DFT results

Crystal	Symmetry	Case	Method	Remark	Result
α-cristobalite SiO2(101) slab with 4.9 single Si–OH groups per square nanometer of surface	-	reaction La-O-H* + ZrCl4 → La-O-ZrCl3* + HCl (next cycle's ligand exchange; following O-H* + LaCp3 → O-La(C5H5)2* + CpH and then O-La(C5H5)2* + H2O → O-La(C5H5)(OH)* + CpH and then O-La(C5H5)(OH)* + H2O → O-La(OH)2* + CpH; the grafted La is bonded to two O and two OH of the surface), 1.63 nm² supercell	r2SCAN+rVV10	the starting surface has a lower form	highest occupied level of the slab relative to the vacuum level before the reaction -7.07 eV; E_LUMO of the slab vs. vacuum (before the step) -1.37 eV; E_HOMO − E_vac of the slab after the reaction step with any gaseous product removed -7.66 eV; slab LUMO energy relative to vacuum after the reaction step (any gaseous product removed) -2.77 eV
monoclinic HfO2	-	N-Ti pair (NO–TiHf), charge +2, spin 1/2, on the O site with 3 Hf at a mean 2.08 Å, about C1 symmetry, nucleus: O with 3 Hf at 2.04 to 2.12 Å, 2.8 Å from the atom with the most spin	r2SCAN on HSE06 geometries	-	¹⁷O nuclear quadrupole coupling e²Qq/h -0.76 MHz; N↑ − N↓ in the atom's Voronoi cell 0.019 electrons
reaction Ir(MeCp)(cod)* → Ir(cod)* + (MeCp)* on Ir(111) precovered with 5.0 O per nm²	-	1.61 nm² cell, cod: 1,5-cyclooctadiene	harmonic transition-state theory on optB88-vdW//rev-vdW-DF2	the same calculation in rev-vdW-DF2 missed its lab check on clean surfaces' barriers; the barrier may be too high, as the path starts above the reactants' lowest state; any barrier to entering the layer is left out; the saddle is mainly another motion than the bond's breaking; may be too fast, as any rise to the separated fragments isn't counted	log10 of the probability of reaction per impinging gas molecule at 300 °C, provided the layer does not block it -0.2
an O vacancy near the interface of HfO2/SiO2 on Si(001)	-	0.1 Å into the amorphous HfO2 from interface 3, the second interface of SiO2 with HfO2, at a site bonded to 2 Hf + 1 Si	hybrid DFT (HSE06)	one site in one model; a metastable level; a lower structure may be missing; this method missed its lab check; includes rebonding	configuration coordinate displacement ΔQ for the +2/+1 transition 6.7 amu^½ Å
amorphous In-Ga-Zn oxide (In:Ga:Zn = 4:2:3)	-	metal atom (of those within 4 Å) whose 1s level changes most at an O vacancy (charge +2)	DFT (r2SCAN)	such values missed their lab check, which had only other elements; a learned potential made the glass; some sites include a lasting rearrangement of the glass	mean abs(C_Q) of ¹¹⁵In over 11 sites where the atom is In 243 MHz; minimum magnitude of the ¹¹⁵In quadrupolar coupling constant C_Q over 11 In sites 166 MHz; magnitude of the ¹¹⁵In NQCC C_Q, highest of 11 In-occupied sites 360 MHz; SD (1σ) of abs(C_Q) for ¹¹⁵In over 11 In sites 57 MHz; 4-site mean of the magnitude of C_Q = eQV_zz/h for In-115 bound to 4 O 224 MHz; 7-site mean of the magnitude of C_Q = eQV_zz/h for In-115 bound to 5 O 255 MHz
β-Si3N4(0001) surface with 6.0 NH2 and 6.0 NH groups per nm²	-	C atom (in a molecule with no bond to the surface; bonded to 3 H and C; one of 4 alike) of intact adsorbed Si(OEt)4, coverage 0.67 × 10¹⁴ cm⁻²	r2SCAN+rVV10	-	r(C-H) 1.09 angstrom; r(C-C) 1.51 angstrom; height along the surface normal, measured from the adsorbate-free slab's topmost heavy atom 3.9 angstrom
a-InGaZnO (In:Ga:Zn = 3:1:1)	-	O atom (bonded to 2 In and 1 Ga at 1.78 to 2.18 Å), melt-quench model no. 5, without defects	DFT (r2SCAN)	such values missed their lab check; a learned potential made the glass	¹⁷O C_Q 4.52 MHz; asymmetry parameter of the nuclear quadrupole interaction 0.79
CoAl	No. 221	under equibiaxial tensile strain in the (111) plane, relaxed along the normal	DFT (r2SCAN)	run without spin, though a magnetic state lies lower at the highest stress	strain energy at 0.8% biaxial strain 1.9 meV/atom; strain energy at 2% biaxial strain 12.3 meV/atom; strain energy at 4% biaxial strain 47.5 meV/atom; strain energy at 6% biaxial strain 102.2 meV/atom; strain energy at 8% biaxial strain 173.4 meV/atom; strain energy at 10% biaxial strain 258.1 meV/atom
adsorbate-free Ru (0001) facet	-	C atom (bonded to 3 H and Zn; one of 2 alike) of intact adsorbed ZnMe2, coverage 0.99 × 10¹⁴ cm⁻²	PBEsol ΔSCF on r2SCAN+rVV10 geometries	not checked against measurements; at best metastable, as a reacted form is lower	ΔBE C 1s + φ (ref. C bonded to 3 H and Zn in gaseous ZnMe2, φ of the adsorbate-free surface) -1.21 eV
a single Pd adatom on monolayer MoTe2	-	-	HSE06//r2SCAN+rVV10	the same calculation in r2SCAN+rVV10 missed its lab check on barriers	hopping diffusion barrier E_hop along the lowest-barrier direction 0.396 eV
4H-SiC	-	P-Ti pair (PC–TiSi), 4H polytype, charge +1, C3v symmetry, atom: the defect's P, with 3 Si and 1 Ti as neighbours	DFT (r2SCAN)	-	single-atom spring constant k_max along the stiffest direction with all other atoms clamped 23.5 eV/Å²; self-force constant along the middle principal axis with the rest of the lattice frozen 23.3 eV/Å²; on-site force constant along the softest direction (all other atoms fixed) 21.1 eV/Å²
a-Ga2O3	-	O atom (bonded to 3 Ga at 1.84 to 1.92 Å), melt-quench model no. 6, without defects	DFT (r2SCAN)	such values missed their lab check; a learned potential made the glass	¹⁷O C_Q 5.30 MHz; asymmetry parameter of the nuclear quadrupole interaction 0.19
a-InGaZnO (In:Ga:Zn = 1:2:1)	-	Zn atom (bonded to 4 O; 3.45 Å from the defect) at an O vacancy holding one H (charge +1; as H on metal; the missing O was bonded to 1 In and 2 Ga; nearest metals Ga at 1.6 Å, Ga at 2.8 Å, In at 2.8 Å, In at 2.9 Å and Zn at 3.2 Å)	DFT (r2SCAN)	such values missed their lab check; a learned potential made the glass	C_Q(⁶⁷Zn) 25.0 MHz; asymmetry parameter of the nuclear quadrupole interaction 0.20
Ni interstitial in a-HfAl2O5	-	E_F halfway between the valence and conduction band edges	HSE06 on r2SCAN geometries	not checked against measurements; a learned potential made the glass	minimum-energy charge state q 2 e
a-In2O3	-	O atom (bonded to 3 In at 2.00 to 2.12 Å), melt-quench model no. 5, without defects	HSE06 on r2SCAN geometries	such values missed their lab check; a learned potential made the glass	¹⁷O C_Q 6.09 MHz
wurtzite AlN co-doped with In (12.5% of cation sites) and Gd (12.5% of cation sites)	-	stress-free, single Al36In6Gd6N48 special quasirandom structure, collective polarization reversal through the hexagonal-BN-like intermediate	HSE06 on r2SCAN+rVV10 geometries	4f levels left out	calculated E_gap (at the transition state) 2.99 eV